According to DFT-PBEsol, CABB double perovskite (at 4 GPa) has a lowest optical phonon at the zone centre (negative if imaginary) of -30.35 cm⁻¹.

At the mBEEF level, indium monoxide (I4/mmm, #139) (at 8 GPa) shows a volume of 17.1 Å³/atom.

At the DFT-HSE06 level, CuTi2As3 (P-4m2, #115) (remark: without LO-TO splitting) shows a highest zone-center phonon frequency of 298 cm-1.

According to DFT-PBEsol, ZrNi6Si4 (P-6m2) has a bulk modulus of 206 GPa.

According to LC-ωPBE, Al4GaNPAs3 (Cm) has a calculated smallest direct gap of 5.821 eV.

At the DFT-PBEsol level, PdCuAl2 (Fm-3m, #225) shows a formation energy of -0.56 eV/atom.

At the DFT-r2SCAN level, Sc2NbSiO7 (Cm, #8) (on the lattice of Sc2NbVO7) shows a mean distance to the nearest neighbour of 1.829 Å and a mean distance from the Si site to its 5 nearest neighbours of 1.858 Å.

At the PET-OMAD-S (machine-learned potential) level, ordered Ga0.25In0.75As (P2/m, #10) (remark: without LO-TO splitting) shows a highest zone-center phonon frequency of 188 cm-1.

According to PET-OMat-S+D3(BJ) (machine-learned potential), Na2LiAu3C6 (R32, #155) has a bulk modulus of 40 GPa.

At the r2SCAN+D3(BJ)-ATM level, BaCaBiSbO6 (R3) shows a highest zone-centre vibration of the computed cell of 677.3 cm⁻¹ and an energy of mixing from Ca2BiSbO6 and Ba2BiSbO6 in the R-3 structure of 25.70 meV/atom.

According to DFT-HSE06, L21 Co2FeAl (+1.5% uniaxial strain along [111]) has a net magnetic moment of 1.31 μB/atom. Experimentally, unstrained Co2FeAl (L2_1, Fm-3m) has a saturation moment per atom of 1.23 μB.

At the MS1 level, Pt2Zn2Ge (P-3m1, #164) (remark: doubtful: the cell isn't fully relaxed) shows a volume of 16.0 Å³/atom.

At the rev-vdW-DF2 level, dimolybdenum nitride (Pnnm, #58) (remark: doubtful: it includes the strain energy of another functional's geometry) shows a formation energy of -0.40 eV/atom. Measurements on Mo2N (phase not stated) find a formation enthalpy of -19.5 kcal/mol (298 K).

According to r2SCAN+rVV10, ScIn2N3 (P-3m1) has a volume of 12.2 Å³/atom.

At the DFT-HSE06 level, Heusler MnCo2Ge (+0.8% uniaxial strain along [111]) shows a lowest optical phonon at the zone centre (negative if imaginary) of 194.5 cm⁻¹.

According to DFT-PBEsol, Ti2ZnSn (I-4m2, #119) has a lowest optical phonon at the zone centre (negative if imaginary) of 112.1 cm⁻¹.

According to DFT-HSE06, V4GaGeC2 (P-6m2, #187) has a bulk modulus of 208 GPa.

According to rVV10, Pb4SnSSe4 (R3m, #160) (remark: doubtful: it includes the strain energy of another functional's geometry) has a formation energy of -0.56 eV/atom.

At the optPBE-vdW level, dibarium nitride (P4/nmm, #129) (on the lattice of Ba2O) shows a lowest optical phonon at the zone centre (negative if imaginary) of 34.78 cm⁻¹.

At the DFT-HSE06 level, Ca5As5P3 (Cm, #8) shows a calculated band gap of 1.64 eV.

At the EAM (force field) level, NiPt2Au9 (C2/m, #12) (+3% biaxial strain in the (001) plane, other dimensions held) (remark: without LO-TO splitting) shows a highest zone-center phonon frequency of 165 cm-1.

According to HSE06+D3, Bi2STeCl2 (P3m1, #156) (+2% uniaxial strain along [0001]) has a calculated smallest direct gap of 1.684 eV.

At the DFT-PBEsol level, CsLaTi2O6 (C2/m, #12) shows a bulk modulus of 98 GPa.

At the DFT-r2SCAN level, LaScPt2Zn (I-4m2) shows a density of 10.19 g/cm³, a mean distance to the nearest neighbour of 2.786 Å, a lattice constant a of 4.092 Å, a lattice constant c of 12.44 Å and a mean distance from the La site to its 16 nearest neighbours of 3.464 Å.